| compound | system | theory | remark | ΔE_sub, reference: bulk Ge, bulk Ta [eV] |
|---|---|---|---|---|
| germanium in place of an tantalum atom in amorphous Cu50Ta50 | mean across local environments, one per site | PBEsol on r²SCAN geometries | not checked against measurements; a learned potential made the glass; only 2 sites gave a value | -0.40 |